B3PN2 [No. 63] by r2SCAN+rVV10 (remark: doubtful: the cell and its end members may not have kept one structure) => energy of mixing from BN and BP in the P63/mmc structure 283.4 meV/atom